We ran r²SCAN+D3(BJ)-ATM on a neutral W vacancy (site 3 of 4) in W5Mo7 (P2/m) (24-atom cell, W-rich) and found that its defect formation enthalpy ΔH_f is 3.47 eV.
We ran LDA on a neutral Al-on-Ga antisite in Li3AlGa2O6 (C2/m) (36-atom cell, from the pure elements) (remark: doubtful: it includes the strain energy of another functional's geometry) and found that its defect formation enthalpy ΔH_f is -3.13 eV.
We ran PBEsol on a neutral Si vacancy (10-fold site) in Zr4NiSi4 (C2/m) (27-atom cell, from the pure elements) and found that its defect formation enthalpy ΔH_f is 3.45 eV.
When neutral Al on the Zn site (site 1 of 3) in Sr2Zn4InAl3 (P-4m2) (relative to the pure elements, supercell of 30 atoms) is calculated with SevenNet-0 (machine-learned potential), the defect formation enthalpy ΔH_f is -0.03 eV.
We ran HSE06 on a neutral Rh-on-Ag antisite in Rh2AgSe4 (I41/amd) (28-atom cell, from the pure elements) (remark: doubtful: it includes the strain energy of another functional's geometry) and found that its defect formation enthalpy ΔH_f is -0.07 eV.
When a neutral Zn vacancy in CaZn (Cmcm) (24-atom cell, Ca-rich) is calculated with PBEsol, the defect formation enthalpy ΔH_f is 0.33 eV.
When a neutral S-site vacancy (site 1 of 3) in MgHf4S8 (C2/m) (relative to the pure elements, supercell of 26 atoms) is calculated with vdW-DF3-opt2 (remark: doubtful: it includes the strain energy of another functional's geometry), the defect formation enthalpy ΔH_f is 4.46 eV.
When neutral Cu on the As site in Cu2AsO4 (I41/amd) (relative to the pure elements, supercell of 28 atoms) is calculated with r2SCAN, the defect formation enthalpy ΔH_f is 1.83 eV.
When a neutral vanadium-site vacancy in TiV2Sb (P42/mmc) (relative to the pure elements, supercell of 32 atoms) is calculated with PBEsol, the defect formation enthalpy ΔH_f is 1.81 eV.
When a neutral S-site vacancy (next to 1 Mo and 2 Ta) in Ta2MoVS8 (Pmm2) (relative to the pure elements, supercell of 24 atoms) is calculated with r²SCAN+D3(BJ), the defect formation enthalpy ΔH_f is 3.38 eV.
When neutral Ag on the Ba site in BaAg2GeS4 (I222) (relative to the pure elements, supercell of 32 atoms) is calculated with rev-vdW-DF2 (remark: doubtful: it includes the strain energy of another functional's geometry), the defect formation enthalpy ΔH_f is 5.52 eV.
We ran vdW-DF3-opt1 on a neutral Se-site vacancy (next to 2 Hf and 1 Te) in HfTeSe4 (C2/m) (relative to the pure elements, supercell of 36 atoms) (remark: doubtful: it includes the strain energy of another functional's geometry) and found that its defect formation enthalpy ΔH_f is 1.75 eV.
When a neutral Pd-site vacancy (site 3 of 5) in Sc3NbPd12 (P4/mmm) (relative to the pure elements, supercell of 32 atoms) is calculated with r2SCAN, the defect formation enthalpy ΔH_f is 2.03 eV.
When a neutral Ge-site vacancy in Zr3Ti3Ge2Si (P31m) (relative to the pure elements, supercell of 27 atoms) is calculated with PBEsol, the defect formation enthalpy ΔH_f is 4.33 eV.
When neutral Al on the Au site in BaAuAl2Ge (I4mm) (relative to the pure elements, supercell of 25 atoms) is calculated with HSE06 (remark: doubtful: it includes the strain energy of another functional's geometry), the defect formation enthalpy ΔH_f is 1.20 eV.
When a neutral Sb-site vacancy in Ba5Ga2Sb (Fmmm) (relative to the pure elements, supercell of 32 atoms) is calculated with HSE06 (remark: doubtful: it includes the strain energy of another functional's geometry), the defect formation enthalpy ΔH_f is 3.45 eV.